DFT results

According to r2SCAN, ScSnF5 (C2/c) (remark: has imaginary modes) has an electronic permittivity of 2.68, a refractive index of 1.64, a birefringence of 0.088, a reflectance below the gap of 0.058, an electronic polarisability of 9.65 Å³ per formula unit and a highest polar longitudinal frequency of 614 cm-1.
At the r2SCAN+rVV10 and r2SCAN level, K4CdAs2 (R-3m) shows a strongest infrared line of 261 cm-1, a strongest infrared line's intensity of 234 km/mol, a total infrared intensity of 717 km/mol and a highest polar longitudinal frequency of 276 cm-1.
At the r2SCAN level, Cu2MgSiSe4 (I-42m) (evaluated at temperature T = 600 K) shows a lattice thermal conductivity (a) of 2.2 W/(m K), a lattice thermal conductivity (b) of 2.2 W/(m K) and a lattice thermal conductivity (c) of 1.8 W/(m K).
According to HSE06 + spin-orbit coupling, Ag3SF (R3) has a undoped Seebeck coefficient with scattering by density of states (900 K) of -790 μV/K.